First-principles data

4H-silicon carbide (space group P6<sub>3</sub>mc, No. 186), (F<sub>i</sub> + Si<sub>C</sub>) complex, 4H polytype, charge 0, spin 1/2, on the hexagonal site of C, about Cs symmetry, nucleus: Si with 1 F at 1.90 Å and 4 Si at 2.18 to 2.24 Å, part of the defect and with the most spin / r2SCAN on HSE06 geometries (remark: this charge is never the stable one; the isotropic part lacks core polarization) / isotropic hyperfine interaction with the ²⁹Si nucleus: -41.8 MHz / axial spin-dipolar term b of the ²⁹Si A-tensor (A∥ = a<sub>iso</sub> + 2b): -31.8 MHz
c-silicon, (Pt<sub>Si</sub> + Bi<sub>Si</sub>) complex, charge 0, spin 1/2, about Cs symmetry, nucleus: Si with 3 Si at 2.34 Å and 1 Bi at 2.62 Å, 4.34 Å from the atom with the most spin, mean of 2 alike / DD-PBE0 on HSE06 geometries (remark: the ground state is unsure; the isotropic part lacks core polarization) / isotropic hyperfine interaction with the ²⁹Si nucleus: -9.34 MHz / axial spin-dipolar term b of the ²⁹Si A-tensor (A∥ = a<sub>iso</sub> + 2b): -4.72 MHz
zincblende Si<sub>0.5</sub>Ge<sub>0.5</sub>, Ag<sub>Si</sub> center, an ordered alloy, charge 0, spin 1/2, about Cs symmetry, nucleus: Si with 4 Ge at 2.36 to 2.40 Å, 4.78 Å from the atom with the most spin / PBEsol on HSE06 geometries (remark: not the lowest state that a search found; not HSE06's ground state; may be spin-contaminated; sensitive to the k-mesh; rough, as it's sensitive to the k-mesh; the isotropic part lacks core polarization) / isotropic hyperfine interaction with the ²⁹Si nucleus: 5.35 MHz / axial spin-dipolar term b of the ²⁹Si A-tensor (A∥ = a<sub>iso</sub> + 2b): 1.32 MHz
α-Al2O3 (space group R-3c), N on O's site next to Si on Al's site, charge +1, spin 1/2, about C1 symmetry, nucleus: Si with 5 O at 1.77 to 1.91 Å and 1 N at 1.80 Å, part of the defect, 1.8 Å from the atom with the most spin / PBEsol on HSE06 geometries (remark: the isotropic part lacks core polarization) / isotropic hyperfine interaction with the ²⁹Si nucleus: 30.6 MHz / axial spin-dipolar term b of the ²⁹Si A-tensor (A∥ = a<sub>iso</sub> + 2b): -0.32 MHz
beta-silicon nitride, (Ti<sub>Si</sub> + P<sub>Si</sub>) complex, charge 0, spin 1/2, about C1 symmetry, nucleus: Si with 4 N at 1.68 to 1.76 Å, 2.99 Å from the atom with the most spin / HSE (remark: the isotropic part lacks core polarization) / isotropic hyperfine interaction with the ²⁹Si nucleus: -12.2 MHz / axial spin-dipolar term b of the ²⁹Si A-tensor (A∥ = a<sub>iso</sub> + 2b): 0.49 MHz
HfSiO4 (space group I41/amd), Ti on Hf's site, charge +1, spin 1/2, about C1 symmetry, nucleus: Si with 4 O at 1.61 to 1.67 Å, 1.67 Å from the atom with the most spin / PBEsol on HSE06 geometries (remark: the isotropic part lacks core polarization) / isotropic hyperfine interaction with the ²⁹Si nucleus: 16.9 MHz / axial spin-dipolar term b of the ²⁹Si A-tensor (A∥ = a<sub>iso</sub> + 2b): -0.56 MHz
ZrSiO4 (space group I41/amd), Al on Si's site next to P on Si's site, charge +1, spin 1/2, about Cs symmetry, nucleus: Si with 4 O at 1.63 Å, 3.32 Å from the atom with the most spin / HSE (remark: the isotropic part lacks core polarization) / isotropic hyperfine interaction with the ²⁹Si nucleus: 1.44 MHz / axial spin-dipolar term b of the ²⁹Si A-tensor (A∥ = a<sub>iso</sub> + 2b): -0.32 MHz
sinoite (disilicon dinitride oxide), vanadium-on-Si substitution, charge 0, spin 1/2, about C1 symmetry, nucleus: Si with 1 O at 1.62 Å and 3 N at 1.71 to 1.73 Å, 3.16 Å from the atom with the most spin / r2SCAN on HSE06 geometries (remark: the isotropic part lacks core polarization) / isotropic hyperfine interaction with the ²⁹Si nucleus: -28.2 MHz / axial spin-dipolar term b of the ²⁹Si A-tensor (A∥ = a<sub>iso</sub> + 2b): -1.69 MHz
hexagonal boron nitride, (V<sub>B</sub> + Si<sub>B</sub>) complex, at the measured lattice, charge -3, spin 1/2, about C1 symmetry, nucleus: Si with 3 N at 1.69 to 1.80 Å, part of the defect and with the most spin / r2SCAN on HSE06 geometries (remark: the isotropic part lacks core polarization) / isotropic hyperfine interaction with the ²⁹Si nucleus: -748 MHz / axial spin-dipolar term b of the ²⁹Si A-tensor (A∥ = a<sub>iso</sub> + 2b): -58.1 MHz
monoclinic ZrO2 (space group P21/c), Nb on Zr's site next to Si on Zr's site, charge -1, spin 1, about C1 symmetry, nucleus: Si with 4 O at 1.65 to 1.69 Å, part of the defect, 3.6 Å from the atom with the most spin / r2SCAN on HSE06 geometries (remark: the isotropic part lacks core polarization) / isotropic hyperfine interaction with the ²⁹Si nucleus: -10.8 MHz / axial spin-dipolar term b of the ²⁹Si A-tensor (A∥ = a<sub>iso</sub> + 2b): -0.54 MHz
alpha-quartz silica (space group P3<sub>2</sub>21, No. 154), (Na<sub>i</sub> + Mg<sub>Si</sub>) complex, charge 0, spin 1/2, about C1 symmetry, nucleus: Si with 4 O at 1.60 to 1.62 Å, 3.47 Å from the atom with the most spin / HSE (remark: the isotropic part lacks core polarization) / isotropic hyperfine interaction with the ²⁹Si nucleus: 16.2 MHz / axial spin-dipolar term b of the ²⁹Si A-tensor (A∥ = a<sub>iso</sub> + 2b): -1.03 MHz